Computed values

According to transition-state theory on r2SCAN+rVV10, trichloro(cyclopentadienyl)hafnium adsorbed on a full inhibitor layer of aniline (bound by aniline → C6H6N* + ½ H2; 2.7 per nm²) on pristine W(110) (in-plane cell area 1.48 nm², pressure of the gas 10 Pa) (remark: not checked against measurements; with estimated vibrations) has a log10 of the equilibrium fractional coverage by the intact molecule, ignoring reactions (250 °C) of -7.3.

At the transition-state theory on rev-vdW-DF2//r2SCAN+rVV10 level, tetrakis(ethylmethylamido)hafnium adsorbed on a full inhibitor layer of ethanol (bound by EtOH + OH* → C2H5O* + H2O; 5.9 per nm²), less one molecule per cell, on amorphous HfO2 film surface with an areal OH density of 6.7/nm² (in-plane cell area 1.19 nm², pressure of the gas 10 Pa) (remark: not checked against measurements; crowded by its periodic images; one patch of a glass that a learned potential made; with estimated vibrations) shows a log10 of the equilibrium fractional coverage by the intact molecule, ignoring reactions (250 °C) of -9.3.

At the transition-state theory on optB88-vdW//r2SCAN+rVV10 level, HfCl4 adsorbed on a full inhibitor layer of (dimethylamino)trimethylsilane (bound by SiMe3(NMe2) → SiC3H9* + C2H6N*; 1.1 per nm²) on Mo(110), with half a layer of O in threefold hollows (2×1) (1.82 nm² cell, gas at 10 Pa) (remark: not checked against measurements; with estimated vibrations) shows a log10 of the equilibrium fractional coverage by the intact molecule, ignoring reactions (250 °C) of -2.0.

At the transition-state theory on optB88-vdW//r2SCAN+rVV10 level, SiH3(NSi2H6) adsorbed on a full inhibitor layer of butanethiol (bound by BuSH → C4H9S* + ½ H2; 6.1 per nm²) on bare Cu(111) (1.48 nm² cell, gas at 10 Pa) (remark: not checked against measurements; with estimated vibrations) shows a log10 of the equilibrium fractional coverage by the intact molecule, ignoring reactions (250 °C) of -8.1.

According to transition-state theory on optB88-vdW//r2SCAN+rVV10, bis(ethylbenzene)molybdenum adsorbed on α-cristobalite SiO2(101) with 4.9 Cl per nm² (1.63 nm² cell, gas at 10 Pa) (remark: not checked against measurements) has a log10 of the equilibrium fractional coverage by the intact molecule, ignoring reactions (250 °C) of -6.5.

At the transition-state theory on r2SCAN+rVV10 level, bis(ethylcyclopentadienyl)ruthenium adsorbed on a full inhibitor layer of butyl(dimethylamino)dimethylsilane (bound by SiMe2(nBu)(NMe2) → SiC8H20N* + ½ H2; 1.9 per nm²), less one molecule per cell, on bare Ru(0001) (1.57 nm² cell, gas at 10 Pa) (remark: not checked against measurements; the inhibitors move aside, over an unknown barrier; with estimated vibrations) shows a log10 of the equilibrium fractional coverage by the intact molecule, ignoring reactions (250 °C) of -2.9.

According to transition-state theory on r2SCAN+rVV10, H2O adsorbed on a full inhibitor layer of 1,2,4-triazole (bound by triazole + NH2* → C2H2N3* + NH3; 3.4 per nm²) on amorphous Si3N4 with 4.3 NH2 and 4.3 NH per nm² (1.16 nm² cell, gas at 10 Pa) (remark: this method missed its lab check on layers' densities and losses; one patch of a glass that a learned potential made; the slab has a lower form) has a log10 of the equilibrium fractional coverage by the intact molecule, ignoring reactions (250 °C) of -5.1.

According to transition-state theory on r2SCAN+rVV10, bis(acetylacetonato)dioxomolybdenum adsorbed on a full inhibitor layer of (dimethylamino)trimethylsilane (bound by SiMe3(NMe2) + H* → SiC3H9* + C2H7N; 2.7 per nm²) on amorphous Al2O3 film surface with an areal OH density of 7.2/nm² (in-plane cell area 1.11 nm², pressure of the gas 10 Pa) (remark: not checked against measurements; one patch of a glass that a learned potential made; the slab has a lower form; with estimated vibrations) has a log10 of the equilibrium fractional coverage by the intact molecule, ignoring reactions (250 °C) of -6.9.

According to transition-state theory on optB88-vdW//r2SCAN+rVV10, bis(ethylbenzene)molybdenum adsorbed on amorphous Si2N2O surface terminated with 1.7 NH2, 3.4 OH and 3.4 NH groups per nm² (in-plane cell area 1.18 nm², pressure of the gas 10 Pa) (remark: not checked against measurements; one patch of a glass that a learned potential made; the slab has a lower form) has a log10 of the equilibrium fractional coverage by the intact molecule, ignoring reactions (250 °C) of -4.1.

According to transition-state theory on r2SCAN+rVV10, HfCl4 adsorbed on a full inhibitor layer of aniline (bound by aniline → C6H6N* + ½ H2; 2.4 per nm²), less one molecule per cell, on pristine Ta(110) (in-plane cell area 1.23 nm², pressure of the gas 10 Pa) (remark: not checked against measurements; with estimated vibrations) has a log10 of the equilibrium fractional coverage by the intact molecule, ignoring reactions (250 °C) of 0.0.

According to transition-state theory on r2SCAN+rVV10, MoCl5 adsorbed on a full inhibitor layer of methanesulfonic acid (bound by MeSO3H → CH3SO3* + ½ H2; 5.6 per nm²) on pristine (100) surface of TiN (in-plane cell area 1.78 nm², pressure of the gas 10 Pa) (remark: not checked against measurements; the adsorbed precursor is ionized, so this holds only at about one per cell; with estimated vibrations) has a log10 of the equilibrium fractional coverage by the intact molecule, ignoring reactions (400 °C) of -5.8.

At the transition-state theory on HSE06-D3(BJ)//r2SCAN+rVV10 level, bis(ethylcyclopentadienyl)ruthenium adsorbed on a full inhibitor layer of aniline (bound by aniline + OH* → C6H6N* + H2O; 3.3 per nm²) on OH-terminated hexagonal La2O3(0001) at a coverage of 10.0 OH nm⁻² (in-plane cell area 1.20 nm², pressure of the gas 10 Pa) (remark: not checked against measurements; the slab has a lower form; the surface has many forms, and lower ones may exist; with estimated vibrations) shows a log10 of the equilibrium fractional coverage by the intact molecule, ignoring reactions (250 °C) of -6.9.

At the transition-state theory on optB88-vdW//r2SCAN+rVV10 level, MoCl5 adsorbed on a full inhibitor layer of butanal (bound by butanal → C4H7O* + ½ H2; 6.1 per nm²), less one molecule per cell, on bare Co(0001) (1.47 nm² cell, gas at 10 Pa) (remark: not checked against measurements; it binds more strongly between the inhibitors; the adsorbed precursor is ionized, so this holds only at about one per cell; the inhibitors move aside, over an unknown barrier; the reference layer relaxed to a lower form; with estimated vibrations) shows a log10 of the equilibrium fractional coverage by the intact molecule, ignoring reactions (400 °C) of -3.6.

At the transition-state theory on rev-vdW-DF2//r2SCAN+rVV10 level, MoO2Cl2 adsorbed on a full inhibitor layer of (dimethylamino)trimethylsilane (bound by SiMe3(NMe2) → SiC5H14N* + ½ H2; 0.9 per nm²) on bare Pnma-NiSi(010) (b < a, c) (in-plane cell area 1.13 nm², pressure of the gas 10 Pa) (remark: not checked against measurements; the slab has a lower form; with estimated vibrations) shows a log10 of the equilibrium fractional coverage by the intact molecule, ignoring reactions (400 °C) of 0.0.